Computed values

Task: estimate the LDA result for Cd$_{2}$Hf$_{2}$N (P$\bar{3}$m1).
Answer: density 11.88 g/cm3, formation energy with respect to competing phases -28 meV/atom and DOS(E$_{F}$) 0.37 per eV per atom

Q: What does r²SCAN give for AlB$_{4}$Ta (Immm)?
A: The formation energy from the elements is -0.36 eV/atom.

Task: estimate the r²SCAN+rVV10 result for AlIn$_{2}$N$_{3}$ (I$\bar{4}$m2).
Answer: density 6.09 g/cm3, formation energy with respect to competing phases 74 meV/atom and crystal binding energy relative to isolated atoms 4.49 eV/atom

Task: estimate the LDA result for La$_{4}$O$_{13}$Si$_{4}$ (P$\bar{1}$).
Answer: K$_{0}$ 99 GPa

Task: estimate the r²SCAN result for Ag$_{7}$Ga$_{7}$GdHg$_{16}$LiS$_{32}$ (P$\bar{4}$2m).
Answer: shear modulus of elasticity 15 GPa and Young's modulus 40 GPa

Task: estimate the r²SCAN result for Ba$_{13}$Nb$_{14}$O$_{42}$ (P$\bar{1}$).
Answer: shear modulus of elasticity 102 GPa and Young's modulus 260 GPa

Q: What does r²SCAN give for In$_{3}$La$_{7}$O$_{2}$ (I4/mmm)?
A: The K$_{0}$ is 60 GPa.

Task: estimate the r²SCAN+U+rVV10 result for sodium cuprate(III) (NaCuO$_{2}$) (P2$_{1}$/c).
Answer: density 4.57 g/cm3 and formation energy with respect to competing phases -63 meV/atom

Task: estimate the r²SCAN result for H$_{2}$O$_{2}$Zn$_{2}$ (Cmc2$_{1}$).
Answer: V/N 10.6 Å^3/atom

Q: What does HSE give for zinc silicon phosphide (ZnSiP$_{2}$) (Pna2$_{1}$)?
A: The calculated band gap is 2.21 eV.
In the lab, ZnSiP2 (chalcopyrite, I-42d) shows a band gap of 2.1 eV.

Q: What does r²SCAN+rVV10 give for Cs2MgS3 (P-1)?
A: The formation energy from the elements is -1.31 eV/atom.

Task: estimate the HSE result for O$_{47}$Pb$_{16}$PtZr$_{16}$ (P1).
Answer: total magnetic moment per atom 0.00 Bohr magnetons per atom